Calculated properties

When Cs2SnClI5 in I4mm, tetragonal (at 4 GPa) is calculated with DFT-PBE, the change in volume is -22.04 %.

When ZrN in P6_3/mmc, hexagonal (+1.5% biaxial strain in the (0001) plane) is calculated with DFT (LDA) (remark: doubtful), the mean Fermi velocity is 4.764 10⁵ m/s.

We ran MACE-MPA-0 (machine-learned potential) on Zn2In2O5 in P6_3/mmc, hexagonal and found that its shear modulus (Hill average) is 44.01 GPa, its Young's modulus (Hill average) is 119.2 GPa, its elastic constant C11 is 208.8 GPa, its elastic constant C12 is 140.8 GPa, its elastic constant C13 is 82.51 GPa and its elastic constant C33 is 201.9 GPa.

We ran DFT-PBE on Mn2FePtZn4 in Pmmm, orthorhombic (+2% uniaxial strain along [100]) and found that its density of states within about 0.2 eV of the Fermi level is 0.589 states/eV per atom, its spin polarisation near the Fermi level is -50.87 % and its largest spin moment on one atom is 3.125 μB.